PdCo₂ in No. 139 by r2SCAN → net magnetic moment μ 1.40 Bohr magnetons per atom
Ni₁₇O₁₆ in No. 160 by r2SCAN → net magnetic moment μ 0.00 Bohr magnetons per atom
La2HgTiO6 in P21/c by r2SCAN → net magnetic moment μ 0.00 Bohr magnetons per atom
Zr2VSi2 in P4/mbm by r2SCAN → net magnetic moment μ 0.00 Bohr magnetons per atom